Calculated properties

Sr7MgZr8(BO3)16 (R-3, rhombohedral), treated as non-magnetic
functional: r2SCAN0
crystal density: 4.06 g/cm³

ErPt2Si2 (I4/mmm, tetragonal), vacancy: Pt
functional: r2SCAN, with the LDA for the positron
remark: may be too large
positron weight inside a 2 Å radius of the platinum vacancy centre: 80 %

NdMnSi2 (Cmcm, orthorhombic)
functional: r2SCAN+rVV10
volume: 18.3 Å³ per atom

Ag2BeSnTe4 (I-4), (100) surface
functional: r2SCAN+rVV10
remark: perhaps lowered by a distortion
surface energy γ: 0.56 J/m^2